Simulation summary

[rev-vdW-DF2] OH-terminated α-cristobalite SiO2(101) with 4.9 single Si-OH groups per nm², band of the bend of OH bonded to Ga (2 modes per cell) at the reacting site before the step Ga-O-H* + HfCl4 → Ga-O-HfCl3* + HCl (earlier: GaMe3 binds at O-H and loses Me as CH4, then H2O replaces the grafted group's Me with OH, releasing CH4 (twice)), cell area 1.6 nm² (remark: not checked against measurements): IIR per cell (E ⊥ surface) = 15 km/mol